DFT results

Mn2P2S3Te3 (space group Cm, no. 8) by PBE → density of states N(E) averaged over approximately E_F ± 0.2 eV 0.299 states/eV per atom, spin polarization ratio near the Fermi energy 43.90 %, largest single-site spin moment (m_max) 4.410 μB
SrCdSi3 (space group I4mm, no. 107), (100) surface plane, thickness t = 7.0 Å by PBEsol (remark: doubtful) → density of states N(E) averaged over approximately E_F ± 0.2 eV 0.351 states/eV per atom
CoPd (space group Pmmm, no. 47) by r2SCAN → density of states N(E) averaged over approximately E_F ± 0.2 eV 0.794 states/eV per atom, spin polarization ratio near the Fermi energy -64.57 %, largest single-site spin moment (m_max) 2.121 μB [experiment: CoPd (phase not stated): ordered moment 2 μB (for Co, neutron diffraction)]
SrCu2Ga (space group R-3m, no. 166), (11-20) surface plane, thickness t = 8.5 Å by PBE+D3(BJ) → density of states N(E) averaged over approximately E_F ± 0.2 eV 0.681 states/eV per atom
Cu, (0001)-oriented film, t ≈ 14 Å, outermost Cu atoms replaced with Ag by PBEsol → density of states N(E) averaged over approximately E_F ± 0.2 eV 0.296 states/eV per atom
Nb3CN2 (space group Amm2, no. 38), (010) surface plane, thickness t = 9.1 Å by PBEsol → density of states N(E) averaged over approximately E_F ± 0.2 eV 0.653 states/eV per atom
NbCrC (space group P4/nmm), (100) surface, 7.7 Å film by PBEsol → density of states N(E) averaged over approximately E_F ± 0.2 eV 0.802 states/eV per atom
hexagonal LuSi2, (11-20) surface plane, thickness t = 8.2 Å by PBE → density of states N(E) averaged over approximately E_F ± 0.2 eV 0.324 states/eV per atom
MnZnS2, (110)-oriented film, around 7 Å thick, {100} surface in the parent cubic setting, substitutional Sn on the outermost Mn sites by LDA → density of states N(E) averaged over approximately E_F ± 0.2 eV 0.229 states/eV per atom, largest single-site spin moment (m_max) 3.714 μB
Ta5MoC6 (space group C2/m, no. 12), (100) surface plane, thickness t = 4.7 Å by PBEsol → density of states N(E) averaged over approximately E_F ± 0.2 eV 0.734 states/eV per atom
MoReS4 (space group C2/m, no. 12), 2D form, 2L by rev-vdW-DF2 → density of states N(E) averaged over approximately E_F ± 0.2 eV 0.452 states/eV per atom
InGaBi2 (space group P3m1, no. 156) by PBE → density of states N(E) averaged over approximately E_F ± 0.2 eV 0.073 states/eV per atom
V2RuCoGe2 (space group Pmn2_1, no. 31), (100) surface plane, thickness t = 5.7 Å by LDA → density of states N(E) averaged over approximately E_F ± 0.2 eV 1.083 states/eV per atom
BaNiS2 (space group P4/nmm, no. 129), (100) surface plane, thickness t = 8.8 Å by PBE → density of states N(E) averaged over approximately E_F ± 0.2 eV 0.746 states/eV per atom
Ni2Ge (space group P6_3/mmc, no. 194), (11-20) surface plane, thickness t = 6.0 Å by PBE → density of states N(E) averaged over approximately E_F ± 0.2 eV 0.701 states/eV per atom
PtGe2 (space group Pnnm, no. 58), (010) surface plane, thickness t = 6.3 Å by PBE → density of states N(E) averaged over approximately E_F ± 0.2 eV 0.496 states/eV per atom
SnCuO2 (space group P4mm), sheet, 3 layers by r2SCAN+SOC (remark: doubtful) → density of states N(E) averaged over approximately E_F ± 0.2 eV 0.260 states/eV per atom
NbRu2Al (space group P4/mmm, no. 123), (110) surface plane, thickness t = 4.4 Å by PBEsol → density of states N(E) averaged over approximately E_F ± 0.2 eV 0.978 states/eV per atom
MnFeNi2 (space group P4/mmm, no. 123) by PBEsol → density of states N(E) averaged over approximately E_F ± 0.2 eV 0.760 states/eV per atom, mean Fermi velocity ⟨v_F⟩ 3.666 10⁵ m/s, spin polarization ratio near the Fermi energy -43.00 %, largest single-site spin moment (m_max) 3.337 μB
dhcp Al, (0001) surface plane, thickness t = 11.8 Å by LDA (remark: doubtful) → density of states N(E) averaged over approximately E_F ± 0.2 eV 0.468 states/eV per atom
Fe2CoCu (space group Pmmm, no. 47) by PBE → density of states N(E) averaged over approximately E_F ± 0.2 eV 0.889 states/eV per atom, mean Fermi velocity ⟨v_F⟩ 2.962 10⁵ m/s, spin polarization ratio near the Fermi energy -58.25 %, largest single-site spin moment (m_max) 2.588 μB, isotropic shear modulus μ (Hill approximation) 48.96 GPa, Young's modulus E in the Hill approximation 133.3 GPa
TaMoO4 (space group Pm, no. 6), 2D form, layer count 1 by rSCAN → density of states N(E) averaged over approximately E_F ± 0.2 eV 0.293 states/eV per atom
Cs, (110)-oriented film, t ≈ 8 Å, outermost Cs atoms replaced with Rb by PBEsol → density of states N(E) averaged over approximately E_F ± 0.2 eV 1.157 states/eV per atom
Sb2InP3 (space group P-6m2), (11-20) surface, 9.2 Å film by PBEsol → density of states N(E) averaged over approximately E_F ± 0.2 eV 0.319 states/eV per atom
WMoN2 (space group Pmm2, no. 25), (110) surface plane, thickness t = 5.0 Å by LDA → density of states N(E) averaged over approximately E_F ± 0.2 eV 0.556 states/eV per atom
VTaC2 (space group R-3m, no. 166), (11-20) surface plane, thickness t = 4.6 Å by PBEsol → density of states N(E) averaged over approximately E_F ± 0.2 eV 0.637 states/eV per atom
Li4NiPdAs4 (space group C2/m, no. 12), (100) surface plane, thickness t = 12.6 Å by r2SCAN → density of states N(E) averaged over approximately E_F ± 0.2 eV 0.186 states/eV per atom
NbMo2S3Se3 (space group Cm, no. 8) by LDA → density of states N(E) averaged over approximately E_F ± 0.2 eV 0.365 states/eV per atom
Zr3N2 (space group R-3c, no. 167), (0001) surface plane, thickness t = 5.2 Å by PBEsol → density of states N(E) averaged over approximately E_F ± 0.2 eV 1.057 states/eV per atom
Ti2CN (space group R-3m) by LDA → density of states N(E) averaged over approximately E_F ± 0.2 eV 0.319 states/eV per atom, mean Fermi velocity ⟨v_F⟩ 6.165 10⁵ m/s
TaAl (space group Cmmm), (010) surface, 10.5 Å film by r2SCAN → density of states N(E) averaged over approximately E_F ± 0.2 eV 0.555 states/eV per atom
CrCS (space group Pmn2_1, no. 31), (100) surface plane, thickness t = 7.2 Å by WC (remark: doubtful: the cell's symmetry or starting geometry may have kept it from a lower structure) → density of states N(E) averaged over approximately E_F ± 0.2 eV 0.485 states/eV per atom